- monoclinic RbAgMnCl5 (space group C2/c): r²SCAN+U+rVV10 nearest-neighbour bond length d(Mn–Cl) 2.35 Å, nearest-neighbour bond length d(Ag–Cl) 2.40 Å, nearest-neighbour bond length d(Rb–Cl) 3.24 Å
- C20H17O2P (space group Cc): r²SCAN+rVV10 distance to the convex hull 180 meV per atom, E_coh 5.19 eV atom⁻¹, mass density 1.36 g/cm³